Simulation summary

Calculations on the reaction Ru(Me-amd)2(CO)* → Ru(Me-amd)(CO)* + Me-amd* on Al/Ru-terminated RuAl(110) (Me-amd: N,N'-dimethylacetamidinate) with rev-vdW-DF2 yield a ruthenium-nitrogen distance in the activated complex (bond being broken) of 2.97 Å, a magnitude of the imaginary frequency at the transition state in the rigid-slab approximation of 126 1/cm, a net Bader charge of the adsorbate at the transition state of -1.58 e and a ZPE correction to the forward barrier of -0.05 eV.

With rev-vdW-DF2, we obtain for the reaction Ru(Me-amd)2(CO)2* → Ru(Me-amd)(CO)2* + Me-amd* on Ru(10-15) precovered with 11.8 H per nm² (1.69 nm² cell, Me-amd: N,N'-dimethylacetamidinate) (remark: the barrier may be far too high, as the path may not begin at the reactant's lowest pose; the saddle has no imaginary mode on a rigid slab) a ruthenium-nitrogen distance in the activated complex (bond being broken) of 2.34 Å, a net Bader charge of the adsorbate at the transition state of -0.91 e and a ZPE correction to the forward barrier of 0.00 eV.